Calculated properties

Task: estimate the HISS result for the Si vacancy near the interface of an Al2O3 layer on 4H-SiC(0001) (4H-SiC(0001) Si face against Al2O3, interface 1, 3.3 Å into the 4H-SiC, 4 C nearest neighbours) (remark: one site in one model; one charge is only metastable; the same calculation in HSE06 missed its lab check).
Answer: (-3/-4) charge transition level above the VBM of 4H-SiC 3.76 eV

Q: What does r²SCAN ΔSCF on r²SCAN+rVV10 geometries give for an Al atom (bonded to O and 2 C, and to Ge of the surface) of intact adsorbed AlMe2(OiPr) on bare Ge(100) slab with p(2×2) dimer buckling (0.78 nm⁻² coverage) (remark: its lab check passed, but had no case like this; its calibration, in a metal, may not carry over)?
A: The Al 2p3/2 core ionization energy (relative to the vacuum level of the surface with no adsorbate, calibrated using one experimental peak) is 77.61 eV.